Simulation summary

We ran r2SCAN on HfZrAgAu (space group P4mm) and found that its Au 5d electron count per atom (filled states) is 9.5 and its barycentre of the filled part of the Au 5d band referenced to the Fermi energy is -5.28 eV.

We ran r2SCAN on VRh (space group P4/mmm) and found that its V 3d electron count per atom (filled states) is 3.8, its barycentre of the filled part of the V 3d band referenced to the Fermi energy is -1.91 eV, its Rh 4d electron count per atom (filled states) is 8.2 and its barycentre of the filled part of the Rh 4d band referenced to the Fermi energy is -3.26 eV.